First-principles data

We ran RPBE at r²SCAN's lattice on the (Zn$_{Sn}$ + N$_{O}$) complex in tetragonal rutile SnO$_2$ (charge +3, C1 symmetry, local vibrational mode: the highest of 3) (remark: its lab check passed, but had no case like this) and found that its harmonic wavenumber is 1223 cm⁻¹. We ran rev-vdW-DF2 on an ordered monolayer of the thiol C8H18S (R-SH → RS* + ½ H2, R = octyl) on bare Cu(110) substrate (packing density 5.58 molecules/nm², 1 per supercell) (remark: this kind of calculation missed its lab check; without the metal adatoms that real thiolates bind; such changes were mostly too negative; a thicker slab binds a little more weakly) and found that its work function shift ΔΦ on coating is -0.71 eV. When interstitial W in amorphous Ta$_3$N$_5$ (q = +6, mean over supercells) is calculated with PBEsol on r²SCAN geometries (remark: not checked against measurements; a learned potential made the glass; a saddle is unconfirmed; a lower path may be missing; the glass settles at the lowest site, which raises the barrier), the overall barrier to travel 10 Å from the most stable position is 7.33 eV. When the reaction CHCCHCHCHCCH* + O* → CHCCHCHCHCC* + OH* on Rh(100) is calculated with harmonic transition-state theory on optB88-vdW//rev-vdW-DF2 (remark: the same calculation in rev-vdW-DF2 missed its lab check on barriers), the log10 of the forward rate constant in s⁻¹ at 200 °C, per site at unit coverages is -0.6, the log10 of the forward rate constant in s⁻¹ at 300 °C, per site at unit coverages is 1.8, the log10 of the forward rate constant in s⁻¹ at 400 °C, per site at unit coverages is 3.4 and the log10 of the backward rate constant in site⁻¹ s⁻¹ at 300 °C and unit coverages is 3.9. When a bilayer of PtSSe (S-Pt-Se from the bottom) on PtSSe (Se-Pt-S from the bottom) sliding from AcB CaB to AcB AbC stacking (stacking order: bottom → top, anions: uppercase) is calculated with r²SCAN+rVV10 (remark: not checked against measurements), the lattice constant (fixed at the monolayer value) is 3.607 Å, the magnitude of the dipole-induced potential step across an isolated PtSSe layer on this lattice is 0.737 V, the change in the electrostatic potential offset (upper vacuum plateau minus lower) is 193.0 mV, the reversible 2D polarisation P$_⊥$ (half the absolute change in perpendicular dipole moment per unit area) is 0.854 pC/m, the interlayer E$_{bind}$ is 20.67 meV/Å² and the sliding energy barrier is 26.31 meV per unit cell. We ran LAK on r²SCAN geometries on an O atom (bonded to 4 Zn; 3.37 Å from the defect) at interstitial H (charge -1; as H on metal; nearest metals Zn at 1.6 Å, Zn at 1.7 Å, In at 3.1 Å, In at 3.4 Å and Zn at 3.4 Å) in amorphous indium gallium zinc oxide with an atomic ratio of In:Ga:Zn = 5:1:6 (remark: such values missed their lab check; a learned potential made the glass; usually not the lowest form at this charge; includes a lasting rearrangement of the glass) and found that its electric quadrupole coupling constant C_Q of the O-17 nucleus is 2.76 MHz. When gaseous Co(EtCp)(OH) (name: (ethylcyclopentadienyl)(hydroxo)cobalt) is calculated with B2GP-PLYP-D3(BJ)//ωB97X-D3(BJ) (remark: not checked against measurements), the vertical ionisation energy (VIE) is 8.14 eV, the vertical electron affinity (VEA) is 1.17 eV, the adiabatic EA is 1.40 eV and the anion vertical electron detachment energy (VEDE) is 1.46 eV. When aqueous [Cu(C3H4N2)3]⁺ (trigonal planar, singlet, ligand bound by 3 ring N, protonated at ring N ×3; ligand, in any protonation state: imidazole) is calculated with ωB97M-V/SMD//B3LYP-D4 with no outer waters, the q$_{IAO}$(Cu) is 0.71 e, the mean intrinsic atomic orbital charge per imidazole ligand is 0.10 e and the highest IAO charge on any H atom is 0.372 e. We ran PBEsol on HSE06 geometries on Hg on Si's site in zinc-blende SiGe [F-43m] (an ordered alloy, charge +1, spin 3/2, about Td symmetry, nucleus: Si with 4 Ge at 2.40 Å, 6.8 Å from the atom with the most spin, mean of 12 alike, the lower in isotropic coupling's size of 2 such) (remark: the ground state is unsure; probably depends on the cell's size; sensitive to the k-mesh; the isotropic part lacks core polarization) and found that its Si-29 contact hyperfine constant is 0.17 MHz and its ²⁹Si dipolar hyperfine coupling T (A∥ = a$_{iso}$ + 2T) is -0.17 MHz. When a surface Ga atom (bonded to 3 As, and to F of the adsorbate; 0.4 Å below the adsorbate-free surface's top heavy atom) beside reacted XeF2 (split into Xe (with no bond to the surface), F (on Ga) and F (on As)) on clean In$_{0.5}$Ga$_{0.5}$As(110) slab (surface coverage 0.69 nm⁻²) is calculated with r²SCAN on r²SCAN+rVV10 geometries (remark: the alloy is an ordered stand-in; other products may be lower), the net Bader charge of the gallium atom in the ground state is 1.06 e and the Ga Bader charge (core-hole state, incl. hole charge) is 1.07 e. When the aqueous cleavage of the Zr-O bond of Zr(OH)3-OZr(OH)3 (a cluster model of ZrO2) by HF2⁻ (2 further explicit waters, etchant at 1 mol/L, a path on which the metal first binds the new group) is calculated with r²SCAN-D4/SMD//B3LYP-D4 (remark: this method missed its lab check; includes the metal's uptake of water; the metal may hold too few waters; forms with a further bridge, which can be much lower, were left out), the complexation free energy at 25 °C (reactant complex minus separated reactants) is -34.6 kJ mol⁻¹, the ΔG‡(TS1) vs. separated reactants (Zr–F formation, 25 °C) is -24.9 kJ mol⁻¹, the Gibbs free energy of the first intermediate (bond intact, new non-water ligand on the metal) relative to the separated reactants at 25 °C is -84.1 kJ mol⁻¹, the free energy of the second transition state (formation of the Zr–F bond) relative to the isolated reactants at 25 °C is -71.5 kJ mol⁻¹, the G$_{rel}$ of intermediate 2 after coordination of a new non-water ligand to the metal and before bond cleavage (25 °C, reference: separated reactants) is -132.3 kJ mol⁻¹ and the ΔG(separated reactants → H-transfer TS3) at 25 °C is -82.1 kJ mol⁻¹. When AlN(10-10), with one OH on each top Al and one H on each top N, after replacing 1.1 OH per nm² by Br (0.93 nm² cell) is calculated with r²SCAN+rVV10 (remark: the starting surface has a lower form), the VBM of the upper half of the slab vs. vacuum is -7.26 eV and the LUMO level of the upper half of the slab relative to vacuum is -2.17 eV. We ran DD-PBE0 on HSE06 geometries on Ge on Zr's site next to Sc on Zr's site in monoclinic ZrO2 [P21/c] (charge 0, spin 1/2, about C1 symmetry, nucleus: Zr with 7 O at 2.04 to 2.32 Å, 3.68 Å from the atom with the most spin) (remark: a lower, rearranged state exists) and found that its C$_Q$(⁹¹Zr) is -30.1 MHz and its spin-up minus spin-down electron count in the atom's Voronoi cell is -0.001 electrons. We ran DFT (r2SCAN) on the (V$_{Zn}$ + Al$_{Ga}$) complex in InGaZnO$_4$ (indium gallium zinc oxide) [No. 10] (ordered-cation model, N↑ − N↓ equivalent to 1 μB at q = -1 and 0 μB at q = -2) (remark: one charge is never the lowest (negative U); such barriers missed their lab check, and real ones can be far lower) and found that its classical electron trapping barrier from configuration-coordinate potential energy curves, defect charge -1 before capture is 0.42 eV. We ran LAK on r²SCAN geometries on an O atom (bonded to 3 In and 1 Ga; 2.69 Å from the defect) at an O vacancy with one H 2.1 Å away (charge -1; as H on metal; the missing O was bonded to 3 In; the metals nearest to the vacant site are In at 1.8 Å, In at 2.1 Å, In at 2.5 Å, In at 3.7 Å and In at 3.7 Å) in amorphous indium gallium zinc oxide with an atomic ratio of In:Ga:Zn = 3:1:2 (remark: such values missed their lab check; a learned potential made the glass; the structure isn't a minimum in HSE06; it may ionize in a larger cell; metals trap two of the electrons, and in HSE06 such forms are almost never as stable as charge +1) and found that its electric quadrupole coupling constant C_Q of the O-17 nucleus is 2.57 MHz. When atomic H coadsorbed with a pre-existing N(CH$_3$)$_2$ adlayer (3.9 nm⁻²) on Si-terminated NbSi$_2$(10-12) (surface cell area 1.53 nm²) is calculated with optB88-vdW//rev-vdW-DF2 (remark: the same calculation in rev-vdW-DF2 missed its lab check on clean surfaces), the formation energy E$_f$ with respect to gaseous H$_2$ is -0.38 eV and the coverage-induced change in adsorption energy from the clean surface (positive if weaker) is 0.04 eV. When polar orthorhombic (Pca21) ZrO$_2$ with Ti on 12.5% of the cation sites ((111)-oriented film at -2% epitaxial strain, biaxial, one Zr$_{28}$Ti$_4$O$_{64}$ special quasirandom structure, uniform switching in which polar layers become spacers and vice versa) is calculated with DFT (r2SCAN) (remark: not checked against measurements), the polarization reversal barrier is 25.9 meV per formula unit, the E$_{reversed}$ − E$_{initial}$ (dopants fixed in place) is -0.7 meV per formula unit and the half the switched polarization along c is 56.0 μC/cm2. We ran B2GP-PLYP-D3(BJ)//ωB97X-D3(BJ) on the dissociative attachment process e + Nb(CF$_3$)Cl$_4$ → Cl⁻ + Nb(CF$_3$)Cl$_3$ in the gas phase (remark: not checked against measurements) and found that its thermodynamic threshold (T = 0 K) is -0.28 eV. We ran ωB97M-V//ωB97X-D3(BJ) on the vapor-phase ligand metathesis of TiH$_2$F$_2$ with SiH$_4$ giving TiH$_3$F and SiH$_3$F and found that its κ$_{Eck}$ at 100 °C for the highest-lying TS is 1, its κ$_{Eck}$ at 200 °C for the highest-lying TS is 1, its κ$_{Eck}$ at 300 °C for the highest-lying TS is 1 and its κ$_{Eck}$ at 400 °C for the highest-lying TS is 1. When an In atom (bonded to 6 O; to 5 O without the defect; 2.79 Å from the defect) at interstitial H (charge +1; as a hydroxyl; nearest metals Zn at 2.4 Å, In at 2.8 Å, In at 2.8 Å, In at 2.9 Å and In at 3.2 Å) in amorphous oxide of In and Zn in the atomic ratio 2:1 is calculated with LAK on r²SCAN geometries (remark: such values missed their lab check, which had only other elements; a learned potential made the glass), the quadrupole coupling constant C_Q of ¹¹⁵In is 200 MHz. When an O atom (bonded to 2 Ga and 1 Zn at 1.85 to 1.93 Å) in amorphous oxide of Ga and Zn in the atomic ratio 2:1 (defect-free quenched configuration #8) is calculated with HSE06 on r²SCAN geometries (remark: such values missed their lab check; a learned potential made the glass), the electric quadrupole coupling constant C_Q of the O-17 nucleus is 5.56 MHz. We ran harmonic transition-state theory on optB88-vdW//rev-vdW-DF2 on the reaction Ru(acac)2(CO)$_2$* → Ru(acac)(CO)$_2$* + acac* on Ru(10-15) precovered with 5.9 Al per nm² (1.69 nm² cell, acac: acetylacetonate) (remark: the same calculation in rev-vdW-DF2 missed its lab check on clean surfaces' barriers; the barrier may be too high, as the path starts above the reactants' lowest state; an earlier saddle may be higher; may be too fast, as any rise to the separated fragments isn't counted) and found that its log10(k$_1$/s⁻¹), forward step, T = 200 °C is 6.3, its log10(k$_1$/s⁻¹), forward step, T = 300 °C is 7.4, its log10(k$_1$/s⁻¹), forward step, T = 400 °C is 8.1 and its log10 of the reactive sticking coefficient at 300 °C is 0.0. When an In atom (bonded to 5 O; to 6 O without the defect; 3.23 Å from the defect) at an O vacancy holding two H (charge 0; as two H on metals; the missing O was bonded to 2 Ga; nearest metals Ga at 1.7 Å, Ga at 1.9 Å, Ga at 2.6 Å, In at 3.4 Å and In at 3.5 Å) in amorphous oxide of In and Ga in the atomic ratio 1:2 is calculated with DFT (r2SCAN) (remark: not checked against measurements; a learned potential made the glass; includes a lasting rearrangement of the glass; with the core hole its sign may differ), the initial-state chemical shift of the In 1s binding energy from its mean in the defect-free film is -0.06 eV and the In 1s binding energy shift without final-state effects, relative to the same atom in the absence of the defect is 0.17 eV. We ran DFT (r2SCAN) on La,Y-codoped polar orthorhombic (Pca2_1) HfO$_2$ with La on 3.12% and Y on 3.12% of the cation sites and compensating vacancies on 1.56% of the O sites (fully relaxed Hf$_{30}$LaYO$_{63}$ supercell, one special quasi-random structure) (remark: not checked against measurements) and found that its isotropic aggregate bulk modulus, (K$_V$ + K$_R$)/2 is 207 GPa and its modulus of rigidity (Hill average) is 108 GPa. When the perovskite modification of KTaO$_3$ ((110) film at +2% biaxial strain, space group Cmm2, pseudocubic axes a ≤ b) is calculated with r²SCAN+rVV10 (remark: not checked against measurements), the average Ta polar off-centering along a is 0.000 Å, the polar displacement parallel to b averaged over tantalum sites is 0.000 Å and the c component of the average Ta polar displacement is 0.106 Å. We ran rev-vdW-DF2//r²SCAN+rVV10 on the ligand transfer F* + Ga(CH3)3 → CH3* + GaF(CH3)2, which hands CH3 to a top Li atom (originally bonded to 5 F) on LiF(100) facet (1.18 nm² surface cell) (remark: r2SCAN+rVV10 missed its lab check on barriers; no saddle was found; the ligand ends on another atom) and found that its activation energy from the adsorbed state is 2.77 eV. We ran hybrid DFT (HSE06) on a W$_{Be}$ center in bromellite (BeO) and found that its closest tungsten–oxygen distance, charge state +4 is 1.78 Å, its magnitude of the W displacement from its lattice site for defect charge +4 is 0.24 Å, its closest tungsten–oxygen distance, charge state +3 is 1.77 Å, its magnitude of the W displacement from its lattice site for defect charge +3 is 0.29 Å, its closest tungsten–oxygen distance, charge state +2 is 1.88 Å and its magnitude of the W displacement from its lattice site for defect charge +2 is 0.27 Å. We ran r²SCAN+rVV10 on rock salt GaN with Be on 4.17% of the cation sites and Zr on 4.17% of the cation sites (stress-free, one quasi-random Ga44Be2Zr2N48 cell) (remark: this method missed its lab check) and found that its total energy difference with respect to the wurtzite phase is 804.4 meV per formula unit. When interfacial Ga in the coincidence cell of Cu(111) on Ta-terminated trigonal Ta$_2$N(0001) (areal solute density 1/0.72 nm⁻², commensurate 13:9 surface cells, θ = 13.9°, ε(Ta$_2$N) = -1.2%, -1.2%) is calculated with DFT (r2SCAN) (remark: not checked against measurements; an idealized interface, with no sites tried inside the Ta2N; the conductor would break within itself first), the surface segregation energy, substitutional solute in bulk Cu to the Cu fracture surface, negative if bound is -0.46 eV. When the etch step CHF3(g) → CHF2 (on 1 P) + F (on 1 In) (CHF3 breaking its C-F bond) on bare (110) facet of InP (1.47 nm² surface cell) is calculated with ωB97M-V//r²SCAN+rVV10 (remark: not checked against measurements), the activation energy from the adsorbed state is 1.49 eV, the energy of the TS referenced to the separated reactants is 1.12 eV, the reverse barrier is 1.93 eV and the overall barrier height, max(E$_j$ − E$_i$) for state j after state i is 1.49 eV. We ran DFT (PBEsol) on monoclinic (P21/c) Hf0.5Zr0.5O2 with La on 6.25% of the cation sites and Cl on 3.12% of the anion sites (stress-free, one quasi-random Hf15Zr15La2O62Cl2 cell) (remark: not checked against measurements) and found that its min(a$_{pc}$, b$_{pc}$, c$_{pc}$) is 5.155 Å, its second-longest pseudocubic lattice parameter is 5.283 Å and its longest pseudocubic lattice constant is 5.284 Å. When Sc on Hf's site next to interstitial Cu in monoclinic HfO2 [P21/c] (charge +1, spin 1/2, about C1 symmetry, nucleus: O with 1 Cu at 1.93 Å and 3 Hf at 2.15 to 2.21 Å, 1.93 Å from the atom with the most spin) is calculated with r²SCAN on HSE06 geometries (remark: in a test radical the isotropic part was over 25% off the all-electron value), the isotropic hyperfine parameter a for ¹⁷O is -44.0 MHz and the A$_{dip}$(¹⁷O) (A∥ = A$_{iso}$ + 2A_dip) is -17.7 MHz.